crystal & case & functional & remark & result \\
\hline
SiO2 on GaN(1-100) & Ga atom (bonded to 4 N at 1.94 to 1.98 Å; 1.6 Å into the GaN from the interface) in a stack & PBEsol ΔSCF on HSE06 geometries & atoms' shifts narrowly missed their lab check; one small model of the interface & Ga 2p BE shift (reference: mean peak position inside the GaN) 0.41 eV; initial-state (IS) term of the Ga 2p core-level shift (CLS) with the mean line inside the GaN set to zero 0.26 eV; final-state part of the Ga 2p CLS (vs. GaN interior mean) 0.15 eV \\
amorphous InGaZnO4 (a-InGaZnO4) & Ga atom (neighbours O at 1.80, 1.84, 1.88 and 1.89 Å; nearest metal Ga at 2.71 Å), defect-free, quenched sample 7 & HSE06 ΔSCF on r2SCAN geometries & not checked against measurements; a learned potential made the glass & Ga 2p core-level binding energy shift relative to the Ga average in the defect-free film 0.67 eV \\
amorphous In-Ga-Zn-O (In:Ga:Zn = 1:3:2) & Ga atom (with a share of the trapped electrons; neighbours O at 1.84, 1.85 and 1.89 Å; nearest metal Ga at 2.87 Å; 1.67 Å from the defect) at an O vacancy (charge 0; the missing O was bonded to 2 Ga and 1 Zn; nearest metals Ga at 1.6 Å, Ga at 1.7 Å, Zn at 1.8 Å, Ga at 3.7 Å and Zn at 3.9 Å) & r2SCAN ΔSCF & not checked against measurements; a learned potential made the glass & Ga 2p core-level binding energy shift relative to the Ga average in the defect-free film -0.32 eV \\
amorphous In-Ga-Zn-O (In:Ga:Zn = 1:3:6) & Ga atom (with a share of the trapped electrons; neighbours O at 1.88, 1.93 and 1.97 Å; nearest metal Zn at 2.97 Å; 1.75 Å from the defect) at an O vacancy (charge 0; the missing O was bonded to 1 In, 1 Ga and 1 Zn; nearest metals Ga at 1.7 Å, In at 1.8 Å, Zn at 2.5 Å, Zn at 3.3 Å and Zn at 3.5 Å) & LAK ΔSCF on r2SCAN geometries & not checked against measurements; a learned potential made the glass & Ga 2p core-level binding energy shift relative to the Ga average in the defect-free film -0.38 eV \\
amorphous oxide of Ga and Zn in the atomic ratio 5:1 & Ga atom (neighbours O at 1.84, 1.86, 1.89, 1.96 and 2.06 Å; nearest metal Ga at 2.84 Å; 2.56 Å from the defect) at an O vacancy (charge +2; the missing O was bonded to 3 Ga; nearest metals Ga at 2.3 Å, Ga at 2.3 Å, Ga at 2.6 Å, Ga at 2.8 Å and Ga at 3.5 Å) & r2SCAN ΔSCF & not checked against measurements; a learned potential made the glass; without the cell's charged background, about 0.2 eV higher per unit of positive charge & Ga 2p core-level binding energy shift relative to the Ga average in the defect-free film -0.20 eV \\
amorphous In-Ga-Zn-O (In:Ga:Zn = 4:2:3) & Ga atom (with a share of the trapped electrons; neighbours O at 1.88, 1.93 and 1.94 Å; nearest metal Zn at 2.46 Å; 3.49 Å from the defect) at interstitial H (charge -1; as a hydroxyl; nearest metals In at 2.3 Å, In at 2.5 Å, Zn at 2.5 Å, In at 2.6 Å and In at 2.8 Å) & LAK ΔSCF on r2SCAN geometries & not checked against measurements; a learned potential made the glass; metals trap two of the electrons, and in HSE06 such forms are almost never as stable as charge +1; without the cell's charged background, about 0.2 eV higher per unit of positive charge & Ga 2p core-level binding energy shift relative to the Ga average in the defect-free film -0.49 eV \\
amorphous In-Ga-Zn-O (In:Ga:Zn = 1:4:1) & Ga atom (neighbours O at 1.82, 1.87, 1.88 and 1.88 Å; nearest metal Ga at 2.87 Å; 3.72 Å from the defect) at interstitial H (charge +1; as a hydroxyl; nearest metals In at 2.5 Å, In at 2.7 Å, Ga at 3.0 Å, In at 3.2 Å and In at 3.3 Å) & LAK ΔSCF on r2SCAN geometries & not checked against measurements; a learned potential made the glass; without the cell's charged background, about 0.2 eV higher per unit of positive charge & Ga 2p core-level binding energy shift relative to the Ga average in the defect-free film 0.34 eV \\
amorphous Ga2O3 (a-Ga2O3) & Ga atom (with a share of the trapped electrons; neighbours O at 1.89, 1.95 and 1.96 Å; nearest metal Ga at 2.42 Å; 3.6 Å from the defect) at interstitial H (charge -1; as a hydroxyl; nearest metals Ga at 2.6 Å, Ga at 2.6 Å, Ga at 2.8 Å, Ga at 2.9 Å and Ga at 3.1 Å) & HSE06 ΔSCF on r2SCAN geometries & not checked against measurements; a learned potential made the glass; metals trap two of the electrons, and in HSE06 such forms are almost never as stable as charge +1; includes a lasting rearrangement of the glass; without the cell's charged background, about 0.2 eV higher per unit of positive charge & Ga 2p core-level binding energy shift relative to the Ga average in the defect-free film -0.91 eV \\
α-quartz silicon dioxide & gallium–germanium complex (GaSi–GeSi), charge -1, atom: Ga with 4 O at 1.81 to 1.83 Å, part of the defect & r2SCAN ΔSCF & such values missed their lab check, which had only other elements & Ga 2p core-level shift with respect to Ga_Si in the -1 charge state 0.04 eV; initial-state contribution to the Ga 2p core-level shift relative to substitutional Ga on the Si site in charge state -1 0.09 eV; final-state relaxation contribution to the Ga 2p BE shift (reference: Ga on the Si sublattice at charge -1) -0.05 eV \\
amorphous In-Ga-Zn-O (In:Ga:Zn = 2:1:2) & Ga atom (with a share of the trapped electrons; neighbours O at 1.86, 1.93 and 1.96 Å; nearest metal In at 2.70 Å; 1.8 Å from the defect) at an O vacancy (charge 0; the missing O was bonded to 3 In and 1 Ga; nearest metals Ga at 1.8 Å, In at 2.0 Å, In at 2.4 Å, In at 2.5 Å and Ga at 3.5 Å) & HSE06 ΔSCF on r2SCAN geometries & not checked against measurements; a learned potential made the glass & Ga 2p core-level binding energy shift relative to the Ga average in the defect-free film -0.25 eV \\
amorphous HfO2 on amorphous InGa3Zn2O8 & Ga atom (bonded to 5 O at 1.89 to 2.03 Å; 2.1 Å from the defect's centre; 2.5 Å into the amorphous InGa3Zn2O8 from the interface) at an O vacancy (charge 0; 2.5 Å into the amorphous InGa3Zn2O8 from the interface) in a stack & PBEsol ΔSCF on HSE06 geometries & atoms' shifts narrowly missed their lab check; one small model of the interface & Ga 2p chemical shift from the average binding energy in the bulk-like region of the amorphous InGa3Zn2O8 in the absence of the defect -0.33 eV; Ga 2p initial-state shift with respect to the average binding energy in the interior of the amorphous InGa3Zn2O8 without the defect -0.03 eV; screening contribution to the Ga 2p binding-energy shift with respect to the average inside the a-InGa3Zn2O8 without the defect -0.30 eV \\
amorphous In-Ga-Zn-O (In:Ga:Zn = 3:1:1) & Ga atom (with a share of the trapped electrons; neighbours O at 1.87, 1.94 and 2.11 Å; nearest metal Zn at 2.33 Å; 1.09 Å from the defect) at an O vacancy holding one H (charge -1; as H on metal; the missing O was bonded to 2 In and 1 Zn; nearest metals Ga at 1.1 Å, Zn at 1.8 Å, Zn at 2.0 Å, In at 3.3 Å and Zn at 3.4 Å) & LAK ΔSCF on r2SCAN geometries & not checked against measurements; a learned potential made the glass; it may ionize in a larger cell; metals trap two of the electrons, and in HSE06 such forms are almost never as stable as charge +1; without the cell's charged background, about 0.2 eV higher per unit of positive charge & Ga 2p core-level binding energy shift relative to the Ga average in the defect-free film -0.32 eV \\
amorphous In-Ga-Zn-O (In:Ga:Zn = 10:1:1) & Ga atom (with a share of the trapped electrons; neighbours O at 1.84, 1.88 and 1.91 Å; nearest metal In at 2.86 Å; 1.61 Å from the defect) at an O vacancy holding one H (charge -1; as H on metal; the missing O was bonded to 3 In; nearest metals Ga at 1.6 Å, In at 2.1 Å, In at 2.1 Å, In at 2.2 Å and In at 3.9 Å) & r2SCAN ΔSCF & not checked against measurements; a learned potential made the glass; it may ionize in a larger cell; metals trap two of the electrons, and in HSE06 such forms are almost never as stable as charge +1; without the cell's charged background, about 0.2 eV higher per unit of positive charge & Ga 2p core-level binding energy shift relative to the Ga average in the defect-free film -0.38 eV \\
CuAu-I ordered In0.5Ga0.5As & copper atom occupying a gallium lattice site (CuGa), In and Ga in alternate (001) planes (the real alloy is mostly random), charge -2, atom: Ga with 4 As at 2.43 to 2.50 Å, 4.1 Å from the defect & PBEsol ΔSCF on r2SCAN geometries & such values missed their lab check, which had only other elements; one k-point can split like atoms by about 0.3 eV & Ga 2p XPS chemical shift relative to the defect-free host -0.49 eV \\
amorphous oxide of Ga and Zn in the atomic ratio 2:1 & Ga atom (with a share of the trapped electrons; neighbours O at 1.88, 1.89 and 1.90 Å; nearest metal Ga at 2.42 Å; 3.06 Å from the defect) at an O vacancy holding one H (charge -1; as H on metal; the missing O was bonded to 3 Ga; nearest metals Ga at 1.8 Å, Ga at 2.4 Å, Ga at 2.5 Å, Ga at 2.6 Å and Zn at 3.0 Å) & LAK ΔSCF on r2SCAN geometries & not checked against measurements; a learned potential made the glass; metals trap two of the electrons, and in HSE06 such forms are almost never as stable as charge +1; without the cell's charged background, about 0.2 eV higher per unit of positive charge & Ga 2p core-level binding energy shift relative to the Ga average in the defect-free film -0.49 eV \\
amorphous In-Ga-Zn-O (In:Ga:Zn = 1:1:2) & Ga atom (neighbours O at 1.89, 1.94, 1.94, 1.95 and 2.13 Å; nearest metal Zn at 2.80 Å; 1.7 Å from the defect) at an O vacancy (charge +2; the missing O was bonded to 2 Ga and 1 Zn; nearest metals Ga at 1.7 Å, Zn at 1.9 Å, Ga at 1.9 Å, Zn at 3.3 Å and In at 3.3 Å) & LAK ΔSCF on r2SCAN geometries & not checked against measurements; a learned potential made the glass; the structure isn't a minimum in HSE06; includes a lasting rearrangement of the glass; without the cell's charged background, about 0.2 eV higher per unit of positive charge & Ga 2p core-level binding energy shift relative to the Ga average in the defect-free film 0.49 eV \\
amorphous In-Ga-Zn-O (In:Ga:Zn = 5:1:6) & Ga atom (neighbours O at 1.83, 1.83, 1.85 and 1.91 Å; nearest metal Zn at 3.12 Å), defect-free, quenched sample 1 & r2SCAN ΔSCF & not checked against measurements; a learned potential made the glass & Ga 2p core-level binding energy shift relative to the Ga average in the defect-free film -0.14 eV \\